Computed values

Q: What does DFT-PBEsol give for Zn5Ga (P-6m2) (-4.5% uniaxial strain along [1-100])?
A: The uniaxial stress (+ tensile, − compressive) is -4.985 GPa.

Task: estimate the DFT-PBEsol result for KBiHf2O6 (Pmm2) (+3% uniaxial strain along [100], other dimensions held).
Answer: uniaxial stress (+ tensile, − compressive) 7.155 GPa

Q: What does DFT-PBE give for MgGePBi (R3m, rhombohedral) (+1.6% uniaxial strain along [1-100]) (remark: doubtful: the k-mesh, or the interpolation on it, may be too coarse)?
A: The uniaxial stress (+ tensile, − compressive) is 1.207 GPa.

Task: estimate the DFT-PBEsol result for Pd3AuCu4 (Pmm2) (-2% uniaxial strain along [001]) (remark: doubtful).
Answer: uniaxial stress (+ tensile, − compressive) -3.655 GPa

Task: estimate the DFT-PBEsol result for Pb2SSe (P4/nmm, tetragonal) (-2.4% uniaxial strain along [001], other dimensions held).
Answer: uniaxial stress (+ tensile, − compressive) -4.026 GPa

Task: estimate the DFT-PBEsol result for cubic Laves phase ZrZn2 (-3% uniaxial strain along [001]) (remark: doubtful).
Answer: uniaxial stress (+ tensile, − compressive) -5.081 GPa

Task: estimate the DFT-PBEsol result for tetragonal CrB (-0.5% uniaxial strain along [100]) (remark: doubtful).
Answer: uniaxial stress (+ tensile, − compressive) -2.849 GPa

Q: What does DFT-r2SCAN give for NbVO5 (Pmn21) (-2% uniaxial strain along [010])?
A: The uniaxial stress (+ tensile, − compressive) is -3.152 GPa.

Task: estimate the DFT-PBEsol result for the copper indium aluminum oxide Cu2InAlO4 (R-3m, rhombohedral) (+1% uniaxial strain along [0001]) (remark: doubtful).
Answer: uniaxial stress (+ tensile, − compressive) 3.597 GPa

Task: estimate the DFT-r2SCAN result for Cd3TeS2 (Cmc21) (+3.6% uniaxial strain along [100], other dimensions held).
Answer: uniaxial stress (+ tensile, − compressive) 2.560 GPa

Task: estimate the DFT-PBEsol result for VFeC (P3m1) (+1.6% uniaxial strain along [0001]) (remark: doubtful).
Answer: uniaxial stress (+ tensile, − compressive) 4.719 GPa

Q: What does r²SCAN+D4 give for In2Ga2Sb3P (R3m, rhombohedral) (+3% uniaxial strain along [11-20])?
A: The uniaxial stress (+ tensile, − compressive) is 2.059 GPa.

Task: estimate the DFT-PBEsol result for Ge5Si3 (Cm, monoclinic) (+4.5% uniaxial strain along [100]).
Answer: uniaxial stress (+ tensile, − compressive) 6.317 GPa

Task: estimate the BLYP result for Ga6SbBi5 (Cm, monoclinic) (-3% uniaxial strain along [010]).
Answer: uniaxial stress (+ tensile, − compressive) -1.426 GPa

Q: What does DFT-PBEsol give for intermetallic CuIn2Sn2 (C2/c, monoclinic) (-3% uniaxial strain along [010]) (remark: doubtful)?
A: The uniaxial stress (+ tensile, − compressive) is -1.110 GPa.

Q: What does DFT (LDA) give for Ti3AlN (Pm-3m) (+3% uniaxial strain along [110], other dimensions held)?
A: The uniaxial stress (+ tensile, − compressive) is 6.396 GPa.

Task: estimate the DFT-PBEsol result for delta-MoN (P6_3mc, hexagonal) (-2% uniaxial strain along [0001]).
Answer: uniaxial stress (+ tensile, − compressive) -12.63 GPa

Q: What does DFT-PBE give for WMoO6 (Pmm2) (+3% uniaxial strain along [100])?
A: The uniaxial stress (+ tensile, − compressive) is 11.86 GPa.

Q: What does DFT-PBEsol give for 19H-SiC (P3m1) (+4.5% uniaxial strain along [0001], other dimensions held)?
A: The uniaxial stress (+ tensile, − compressive) is 22.02 GPa.

Q: What does DFT-PBE give for the scandium indium nitride Sc6InN7 (Immm, orthorhombic) (-4.5% uniaxial strain along [010], other dimensions held)?
A: The uniaxial stress (+ tensile, − compressive) is -21.01 GPa.

Task: estimate the DFT-PBEsol result for Ge3Sn2SiN8 (Pm, monoclinic) (+3% uniaxial strain along [100], other dimensions held).
Answer: uniaxial stress (+ tensile, − compressive) 6.694 GPa

Task: estimate the DFT-PBE result for intermetallic NiCuAl2 (P4/mmm, tetragonal) (+3% uniaxial strain along [001], other dimensions held) (remark: doubtful).
Answer: uniaxial stress (+ tensile, − compressive) 4.443 GPa

Q: What does SCAN give for cubic AlF3 (+3% uniaxial strain along [001])?
A: The uniaxial stress (+ tensile, − compressive) is 8.712 GPa.

Q: What does DFT-PBE give for the yttrium cadmium zirconium oxide Y2CdZrO6 (P2_1/c, monoclinic) (+3% uniaxial strain along [100], other dimensions held)?
A: The uniaxial stress (+ tensile, − compressive) is 2.476 GPa.

Q: What does SevenNet-l3i5 (machine-learned potential) give for Ge2BiSb3Te8 (Cm, monoclinic) (+3% uniaxial strain along [010])?
A: The uniaxial stress (+ tensile, − compressive) is 0.695 GPa.

Task: estimate the DFT-PBE result for stannite Cu2HgSiTe4 (I-42m, tetragonal) (+0.75% uniaxial strain along [110]) (remark: doubtful).
Answer: uniaxial stress (+ tensile, − compressive) 0.282 GPa

Task: estimate the DFT-PBEsol result for W3MoO12 (Pmm2) (+3% uniaxial strain along [010]).
Answer: uniaxial stress (+ tensile, − compressive) 6.548 GPa

Q: What does DFT-PBEsol give for the sodium lanthanum neodymium oxide Na2LaNdO4 (I-4m2, tetragonal) (+3% uniaxial strain along [110], other dimensions held) (remark: doubtful: the cell may not be fully relaxed)?
A: The uniaxial stress (+ tensile, − compressive) is 4.789 GPa.

Task: estimate the DFT-PBE result for the potassium gold oxide KAuO2 (Cmcm, orthorhombic) (-2% uniaxial strain along [001]).
Answer: uniaxial stress (+ tensile, − compressive) -3.103 GPa

Task: estimate the DFT-PBEsol result for GeSi2N4 (Pm, monoclinic) (-1.5% uniaxial strain along [010]).
Answer: uniaxial stress (+ tensile, − compressive) -7.034 GPa

Task: estimate the DFT-PBEsol result for the indium copper oxide InCuO (P2/c, monoclinic) (+4.5% uniaxial strain along [100], other dimensions held) (remark: doubtful).
Answer: uniaxial stress (+ tensile, − compressive) 2.780 GPa

Task: estimate the DFT-PBE result for intermetallic SrCa3Hg2Sn2 (P-4m2, tetragonal) (+3% uniaxial strain along [001]).
Answer: uniaxial stress (+ tensile, − compressive) 1.792 GPa